Calculated properties

1. Fm-3m CaS(100) on P21/m In6S7(101): r2SCAN+rVV10 with HSE06 band edges barrier height for holes going from CaS to In6S7 -1.09 eV, barrier height for electrons going from In6S7 to CaS 1.60 eV
2. P63mc PbI2(0001) [4H polytype] on Pnma Sb2S3(100): r2SCAN+rVV10 with HSE06 band edges barrier height for holes going from PbI2 to Sb2S3 -0.738 eV, barrier height for electrons going from Sb2S3 to PbI2 -0.324 eV
3. Rb2O(111)/Na2HgO2(001) heterojunction, lattice match 3: r2SCAN+rVV10 with HSE06 band edges barrier height for holes going from Rb2O to Na2HgO2 1.91 eV, barrier height for electrons going from Na2HgO2 to Rb2O 1.86 eV
4. I-42d ZnGeAs2(110) on Fd-3m Si(110): r2SCAN+rVV10 with HSE06 band edges barrier height for holes going from ZnGeAs2 to Si 0.227 eV, barrier height for electrons going from Si to ZnGeAs2 0.132 eV
5. CsF(100)/rhombohedral BaTiO3(11-20) heterojunction: r2SCAN+rVV10 with HSE06 band edges barrier height for holes going from CsF to BaTiO3 -2.16 eV, barrier height for electrons going from BaTiO3 to CsF 1.52 eV
6. trigonal SiO2(10-10)/SrCO3(100) heterojunction, lattice match 2: r2SCAN+rVV10 with HSE06 band edges barrier height for holes going from SiO2 to SrCO3 -1.68 eV, barrier height for electrons going from SrCO3 to SiO2 -0.217 eV
7. Mg2GeO4(110)/BiScO3(010) heterojunction: r2SCAN+rVV10 with HSE06 band edges barrier height for holes going from Mg2GeO4 to BiScO3 -0.922 eV, barrier height for electrons going from BiScO3 to Mg2GeO4 0.741 eV
8. Y2GeO5(20-1)/Y6WO12(10-11) heterojunction: r2SCAN+rVV10 with HSE06 band edges barrier height for holes going from Y2GeO5 to Y6WO12 -0.280 eV, barrier height for electrons going from Y6WO12 to Y2GeO5 1.16 eV
9. ZrSiO4(110)/TiO2(100) [P4_2/mnm] heterojunction, lattice match 2: r2SCAN+rVV10 with HSE06 band edges barrier height for holes going from ZrSiO4 to TiO2 -0.695 eV, barrier height for electrons going from TiO2 to ZrSiO4 2.42 eV
10. MgO(100)/BeTe(100) heterojunction, lattice match 2: r2SCAN+rVV10 with HSE06 band edges barrier height for holes going from MgO to BeTe -3.39 eV, barrier height for electrons going from BeTe to MgO 0.918 eV
11. Fm-3m Li2O(111) on Pnma CaSc2O4(100): r2SCAN+rVV10 with HSE06 band edges barrier height for holes going from Li2O to CaSc2O4 -0.703 eV, barrier height for electrons going from CaSc2O4 to Li2O 0.768 eV
12. TiO2(101) [I4_1/amd]/Ba3SiO5(112) heterojunction, lattice match 2: r2SCAN+rVV10 with HSE06 band edges barrier height for holes going from TiO2 to Ba3SiO5 -2.35 eV, barrier height for electrons going from Ba3SiO5 to TiO2 -3.70 eV